DFT results

Ag<sub>2</sub>CdVTe<sub>4</sub> (space group I-42m), uniaxial strain ∥ [001]: -1.5% by r²SCAN -> strain averaged over the two transverse directions 0.626 %
L12 CrPd<sub>3</sub>, sheared by +6.75% between the [110] and [001] axes by GGA-PBEsol (remark: not the ground state) -> electronic density of states near the Fermi level (within about 0.2 eV) 1.300 states/eV per atom, Fermi-surface average of v<sub>F</sub> 2.547 10⁵ m/s, spin polarization around the Fermi energy 57.23 %, maximum local spin moment 2.688 μB, strain energy E<sub>s</sub> 23.83 meV/atom, shearing stress (τ) 7.965 GPa